Calculated properties

Task: estimate the r²SCAN result for an extra Rh atom in amorphous GeS2 (charge +1, mean over cells) (remark: a learned potential made the glass; the guest binds to a flaw of the glass in some cells).
Answer: q_Bader(Rh) at the starting point of migration 0.17 e, total spin moment at the initial state (IS) of the hop 0.0 μ_B, nearest-neighbour distance of Rh in the initial state of migration 2.34 Å and network deformation energy of the glass in the initial configuration of the diffusion hop 2.51 eV